* CdZn3O4 (Cm), +1.5% biaxial strain in the (001) plane: GGA-PBE energy relative to the unstrained structure 2.664 meV atom⁻¹, mean in-plane stress σ_∥ (positive = tensile) 2.250 GPa
* Ti₂W₅ (No. 69), +2% axial strain along [100] at fixed cross-section: EAM (force field) energy relative to the unstrained structure 7.583 meV atom⁻¹, σ_uniaxial (tensile > 0) 7.266 GPa